| Crystal | Space group | System | Method | Remark | Result |
|---|---|---|---|---|---|
| gaseous PbH3⁻ | - | singlet, anion of: lead trihydride | ωB97X-D3(BJ) | - | Pb-H distance (center to ligand) 1.870 Å; H-Pb-H angle 92 degrees |
| Si(110) surface covered with adsorbed hydrogen | - | reaction SiHSiH3(g) + H* → SiH2(SiH3)* (insertion in a surface bond) at a surface Si atom, periodic surface cell, 1.25 nm² | ωB97M-V//r²SCAN+rVV10 | not checked against measurements; a structure isn't fully relaxed | reaction energy (from the separated reactants to the product) -2.69 eV |
| amorphous InGaZnO$_4$ with a low mass density of 5.53 g cm⁻³ | - | O atom (bonded to 1 In and 2 Ga; 3.73 Å from the defect) at interstitial H (charge -1; as a hydroxyl; nearest metals Zn at 2.5 Å, Zn at 2.5 Å, In at 2.6 Å, Ga at 2.7 Å and Ga at 2.9 Å) | HSE06 on r²SCAN geometries | such values missed their lab check; a learned potential made the glass; metals trap two of the electrons, and in HSE06 such forms are almost never as stable as charge +1 | quadrupole coupling C_Q of ¹⁷O 5.08 MHz |
| clean Co(0001) surface | - | etch step HF(g) → F (on 3 Co) + H (on 3 Co) (HF breaking its H-F bond), 0.84 nm^2 surface supercell | r²SCAN+rVV10 | not checked against measurements | adsorption energy before reaction (negative if bound) -0.24 eV; reaction energy (from the separated reactants to the product) -1.31 eV |
| α-Al2O3 | R-3c | N on O's site next to interstitial H, charge +1, spin 1/2, about C1 symmetry | hybrid DFT (HSE06) | - | net spin on all the Al atoms 0.02 electrons; net spin on all the H atoms 0.03 electrons; net spin on all the N atoms 0.66 electrons; net spin on all the O atoms 0.28 electrons |
| polar orthorhombic (Pca21) HfO$_2$ with Ca on 3.12% of the cation sites and compensating vacancies on 1.56% of the O sites | - | (111) epitaxial film, biaxial strain of -2%, alloy modelled by one Hf$_{31}$CaO$_{63}$ SQS, spatially uniform switching by oxygen transit through the metal planes, via Pbcm | r²SCAN+rVV10 | - | volume per cation site (at the transition state) 32.07 Å³; calculated band gap (at the transition state) 3.8 eV |
| t-phase ZrO$_2$ (space group P42/nmc) with 6.25 cation% In and 6.25 cation% Ta | - | zero stress, one Zr$_{28}$In$_2$Ta$_2$O$_{64}$ special quasirandom structure (SQS) | r²SCAN+rVV10 | - | mean Bader charge of In 2.03 e; mean Bader charge of Zr 2.70 e; mean Bader charge of Ta 3.03 e; mean Bader charge of O -1.34 e |
| cluster of 5 Pd atoms on the clean β-Mo$_2$N(001) surface | - | adsorbed without reacting with the surface | r²SCAN+rVV10 | this method missed its lab check; the slab's magnetism may be an artefact | energy of the heaped or upright form less the flat-lying form 2.08 eV |
| the reaction AlI3* + ScI3* → AlI4* + ScI2* on Al/Sc-terminated Al3Sc(111) | - | - | rev-vdW-DF2 | this method missed its lab check; the barrier may be too low, as DFT didn't follow the whole path; only an estimate, as no saddle converged; the top lies below the separated reactants or products | activation barrier from the separately adsorbed reactants 0.96 eV |
| amorphous 1:1:4 indium-gallium-zinc oxide | - | O atom (bonded to 1 Ga and 3 Zn; 2.92 Å from the defect) at an O vacancy holding two H (charge 0; as two H on metals; the missing O was bonded to 2 Ga and 1 Zn; nearest metals Zn at 1.9 Å, Ga at 1.9 Å, Ga at 2.1 Å, Ga at 3.0 Å and Ga at 3.1 Å) | LAK on r²SCAN geometries | such values missed their lab check; a learned potential made the glass; includes a lasting rearrangement of the glass | quadrupole coupling C_Q of ¹⁷O -3.51 MHz |
| HfN | Fm$\bar{3}$m | substitutional Ta on the Hf site (Ta$_{Hf}$), rich limits from the elemental reference phases or the onset of spontaneous vacancy formation, neglecting secondary compound phases | RPBE on r²SCAN geometries | not checked against measurements | solution energy (Hf-rich, Ta from bulk Ta) 1.20 eV; solution energy (N-rich, Ta from bulk Ta) 0.43 eV |
| amorphous 1:4:1 indium-gallium-zinc oxide | - | O atom (bonded to 2 Ga and 1 Zn; 3.32 Å from the defect) at an O vacancy (charge 0; the missing O was bonded to 3 Ga; nearest metals Ga at 1.5 Å, Ga at 1.7 Å, Ga at 2.3 Å, Ga at 3.1 Å and Zn at 3.1 Å) | DFT (r2SCAN) | not checked against measurements; a learned potential made the glass; with the core hole its sign may differ | initial-state O 1s binding-energy shift (relative to its element's mean in the defect-free film) -0.01 eV; initial-state O 1s binding-energy shift (relative to the same atom without the defect) 0.03 eV |
| gas-phase ligand exchange Pt(CH3)2(cod) + Si2H6 → PtH(CH3)(cod) + CH3SiH2SiH3 | - | cod: 1,5-cyclooctadiene | ωB97X-D3(BJ) | - | transition-state entropy at 298 K and 1 bar (relative to the separated reactants, singlet path, step 2 of 2) -170.7 J/(mol K); zero-point contribution to the transition-state enthalpy (relative to the separated reactants, singlet path, step 2 of 2) 8.1 kJ/mol |
| gaseous FeF2(CO) | - | name: carbonyldifluoroiron | ωB97M-V//ωB97X-D3(BJ) | not checked against measurements; spin-contaminated | vertical electron affinity 0.70 eV; adiabatic electron affinity 1.49 eV; anion vertical detachment energy 2.47 eV |
| solid Sc(C5HMe4)2(BH4) (C5HMe4 has SMILES Cc1c(C)c(C)[cH-]c1C) | - | 4 formula units per primitive cell of the P21/c molecular crystal | r²SCAN-D4//rev-vdW-DF2 | the same calculation in rev-vdW-DF2 missed its lab check on differences between like compounds | static sublimation energy (no vibrations) 115.0 kJ/mol; sublimation enthalpy at 298 K (estimated as the static energy minus 2RT) 110.0 kJ/mol; D4 dispersion part of the static sublimation energy 73.9 kJ/mol |
| CH$_3$/Al$_3$Ta(110) (Al-terminated) | - | - | RPBE//rev-vdW-DF2 | the same calculation in rev-vdW-DF2 missed its lab check | adsorption energy (negative if bound) -1.80 eV; formation energy (against CH4(g) and H2(g)) 0.58 eV |
| wurtzite BeO | P63mc | vanadium (V, which isn't a vacancy) on Be's site, with the pure elements as reservoirs | hybrid DFT (HSE06) | a hybrid suits this metal reservoir poorly; not checked against measurements | formation energy with Fermi level at valence band top (charge -1) 11.28 eV; formation energy with Fermi level at valence band top (charge -2) 20.16 eV; formation energy with Fermi level at valence band top (charge -3) 29.31 eV |
| Mo/Mo via interface, bcc (110) on both sides, with 7.1 S atoms/nm² at the interface | - | lower layer first, close-packed rows parallel | RPBE | the same calculation in r2SCAN missed its lab check; an idealized interface; the parted faces rebuild | work of separation (at the weakest cut) 2.23 J/m² |
| gaseous WF2Cl | - | name: chlorodifluorotungsten | B2GP-PLYP-D3(BJ)//ωB97X-D3(BJ) | not checked against measurements | vertical ionization energy 8.73 eV; vertical electron affinity 1.31 eV; adiabatic electron affinity 1.35 eV; anion vertical detachment energy 1.44 eV |
| gas-phase dissociation SH(OEt)⁺ → S(OEt)⁺ + H | - | - | ωB97M-V//ωB97X-D3(BJ) | not checked against measurements | dissociation energy at 0 K 3.26 eV |
| amorphous In-Zn oxide (In:Zn = 5:1) | - | O atom (bonded to 3 In and 1 Zn; 3.25 Å from the defect) at an O vacancy (charge +2; the missing O was bonded to 4 In and 1 Zn; nearest metals Zn at 2.2 Å, In at 2.5 Å, In at 2.6 Å, In at 2.7 Å and In at 2.8 Å) | DFT (r2SCAN) | such values missed their lab check; a learned potential made the glass | quadrupole coupling C_Q of ¹⁷O -1.75 MHz; field-gradient asymmetry η 0.86 |
| rutile TiO$_2$ | P4$_2$/mnm | O vacancy adjacent to substitutional Al on the Ti site (V$_{O}$–Al$_{Ti}$), charge 0, spin 1/2, about C1 symmetry, nucleus: Ti with 6 O at 1.86 to 2.04 Å, 2.8 Å from the atom with the most spin | r²SCAN on HSE06 geometries | hardly checked against measurements for such a metal; the orbital term is left out, and may be large; in a test radical the isotropic part was over 25% off the all-electron value | axial ⁴⁷Ti hyperfine coupling b (A∥ = a + 2b) 3.08 MHz |
| Si-Si bond-breaking attack of HF$_2$⁻(aq) on the SiH(SiH$_3$)$_2$-SiH$_3$ cluster model of silicon | - | 3 added explicit waters, c(etchant) = 1 mol/L, along the associative path | ωB97M-V/C-PCM//B3LYP-D4 | this method missed its lab check | Gibbs energy barrier at 25 °C (largest rise from the reactants or any minimum reached first) 113.9 kJ/mol; log10 of the Eyring rate per bond in s⁻¹ (25 °C, 1 mol/L of etchant) -7.2 |
| fcc Ca | - | after r2SCAN structural relaxation | DFT (PBEsol) | - | mean Fermi velocity 4.60 ×10⁵ m/s |
| amorphous In-Ga-Zn oxide (In:Ga:Zn = 5:1:6) | - | O atom (bonded to 1 In, 2 Ga and 1 Zn; 2.87 Å from the defect) at an O vacancy holding one H (charge +1; as H on metal; the missing O was bonded to 1 In, 1 Ga and 1 Zn; nearest metals Ga at 1.8 Å, Zn at 2.0 Å, In at 2.5 Å, Zn at 3.3 Å and In at 3.8 Å) | HSE06 on r²SCAN geometries | such values missed their lab check; a learned potential made the glass | quadrupole coupling C_Q of ¹⁷O 2.98 MHz |
| Pca2_1 ZrO$_2$ (011) slab in vacuum (8 cation layers) | - | polar axis: c, biaxial strain: -1.5%, adsorbates: none, face labels: by as-cut polarization | r²SCAN+rVV10 | not checked against measurements | energy of the equally strained crystal that it was cut from relative to the bulk monoclinic (P21/c) phase without strain 52.6 meV per cation |
| electron-induced heterolytic dissociation Cr(CO)$_6$ → Cr(CO)$_5$⁻ + CO⁺ in the gas phase | - | - | B2GP-PLYP-D3(BJ)//ωB97X-D3(BJ) | not checked against measurements; spin-contaminated | thermochemical threshold energy at 0 K 14.28 eV |
| MgO | - | substitutional Tc on the Mg site (Tc$_{Mg}$), most favourable atomic arrangement for each defect charge | hybrid DFT (HSE06) | the supercell may bias an open shell's anisotropy; not checked against measurements | change in formation energy at a hydrostatic volume change of -1.5% (charge +2, Fermi level at the valence band top) 82 meV; change in formation energy at a hydrostatic volume change of +1.5% (charge +2, Fermi level at the valence band top) -78 meV; change in formation energy at -2% biaxial strain in the (001) plane in the most favourable orientation (charge +2, Fermi level at the valence band top) 254 meV; change in formation energy at +2% biaxial strain in the (001) plane in the most favourable orientation (charge +2, Fermi level at the valence band top) -88 meV; change in formation energy at -1% strain under uniaxial stress along [110] in the most favourable orientation (charge +2, Fermi level at the valence band top) 100 meV; change in formation energy at +1% strain under uniaxial stress along [110] in the most favourable orientation (charge +2, Fermi level at the valence band top) 56 meV |
| interstitial Ba solute atom in hydrogenated amorphous silicon carbonitride SiCN:H (39% H) | - | net charge 0, mean of the cells | DD-PBE0 on r²SCAN geometries | not checked against measurements; the glass is a bond-switching model | barrier to migrate 10 Å from its lowest site 2.49 eV |
| niobium- and nitrogen-doped tetragonal Hf$_{0.5}$Zr$_{0.5}$O$_2$ (space group P42/nmc) with Nb on 12.5% of the cation sites and N on 6.25% of the anion sites | - | zero stress, one Hf$_{14}$Zr$_{14}$Nb$_4$O$_{60}$N$_4$ special quasirandom structure (SQS) | DFT (PBEsol) | not checked against measurements; the tetragonal cell is distorted, and is tetragonal only on average | mean optical permittivity 5.75 |
| Al$_{0.67}$Sc$_{0.33}$N, layered hexagonal, buckling suppressed by constraint, Ga dopant on 8.33% of cation sites | - | epitaxially strained to the (0001) plane of the wurtzite phase at -2% biaxial strain, single Al$_{28}$Sc$_{16}$Ga$_4$N$_{48}$ SQS | r²SCAN+rVV10 | - | mean Bader charge of Al 2.52 e; mean Bader charge of Sc 1.84 e; mean Bader charge of Ga 1.67 e; mean Bader charge of N -2.22 e |
| monoclinic HfO$_2$ | - | O vacancy adjacent to substitutional F on the O site (V$_{O}$–F$_{O}$), charge -1, on the O site with 4 Hf at 2.14 to 2.25 Å and the O site with 3 Hf at 2.04 to 2.14 Å, atom: O with 3 Hf at 2.04 to 2.13 Å, 3.5 Å from the defect | DFT (r2SCAN) | - | Bader charge of O (ground state) -1.30 e; change in the Bader charge of O (from the perfect crystal) -0.01 e |